With r2SCAN on HSE06 geometries, we obtain for O on N's site next to S on N's site in wurtzite AlN (P63mc) (charge +1, spin 1/2, about C1 symmetry, nucleus: Al with 2 N at 1.86 to 1.87 Å, 1 O at 1.97 Å and 1 S at 2.28 Å, with the most spin) (remark: this charge is never the stable one; the sign means little, as η is near 1) a quadrupole coupling constant CQ(²⁷Al) of -8.34 MHz.
With RPBE, we obtain for Y at the coincidence interface of Mo(110) with Al-terminated α-Al2O3(0001) (one solute atom per 0.77 nm², matched at 11:4 surface cells, rotated by 7.1°, Al2O3 strained by 2.4% and -3.9%) (remark: not checked against measurements; an idealized interface, with no sites tried inside the Al2O3; the cell's two interfaces act on each other across the thin layer) a min E_seg vs. substitutional solute in bulk Mo (E_seg < 0: segregation favored) of -3.37 eV.
With ωB97X-D3(BJ), we obtain for gaseous V(NtBu)H3 (name: (tert-butylimido)trihydridovanadium) a ZPE correction of 4.007 eV.
With HSE06 hybrid DFT, we obtain for H at an interstitial site in amorphous In-Sn oxide (In:Sn = 9:1 at. ratio) (mean over 5 sites with 2 In + 1 Sn around the hydroxyl's O, Fermi level at the conduction band minimum, against ½H2) (remark: a learned potential made the glass; not checked against measurements) a formation energy of the defect in the +1 charge state of -1.30 eV.
With r2SCAN+rVV10//rev-vdW-DF2, we obtain for bond cleavage in CH3CH2I* to yield CH2CH2I* and H* on Ir(111) with an acetylacetonate adlayer of 3.1 ligands nm⁻² (1.61 nm² cell, acac: acetylacetonate) (remark: the same calculation in rev-vdW-DF2 missed its lab check on clean surfaces' barriers; the layer rearranges into a higher form than its reference, and a lower one may exist; an adsorbed state may be short-lived; the layer rearranges into a lower form than its reference; the layer has a lower arrangement that the search missed; the barrier may be too high, as the path starts above the reactants' lowest state; the search may have missed a lower arrangement of the layer) a transition-state energy relative to the separately adsorbed products of 1.53 eV.
Calculations on the B-B pair (B(C)–B(C)) in β-SiC (3C polytype, charge +1, spin 1/2, about Cs symmetry, nucleus: Si with 3 C at 1.86 to 1.90 Å and 1 B at 2.14 Å, 2.14 Å from the atom with the most spin, mean of 2 alike) with DD-PBE0 on HSE06 geometries (remark: probably depends on the cell's size; the isotropic part lacks core polarization) yield an isotropic part of the ²⁹Si hyperfine tensor of -2.64 MHz and an anisotropic HF interaction constant b for ²⁹Si (defined by A∥ = a + 2b) of -4.72 MHz.
Calculations on the F-Al pair (F(i)–Al(Si)) in low quartz (SiO2) (in its lowest form at each charge) with HSEsol (remark: not checked against measurements) yield a relaxation volume (charge state -1, electron reservoir at the VBM) of 39.3 Å³ and a relaxation volume of the defect with charge -1, electron chemical potential at the CBM of 22.6 Å³.
Calculations on the reaction Hf* + F* + Zn(C2H5)2(g) → Hf(C2H5)* + ZnF(C2H5)(g) at a top Hf atom (originally bonded to 6 F) on amorphous-phase HfOF2 (1.39 nm² cell) with ωB97M-V//r2SCAN+rVV10 (remark: not checked against measurements; a state may be metastable; one site of one small amorphous model) yield a ligand-uptake reaction energy of 1.08 eV.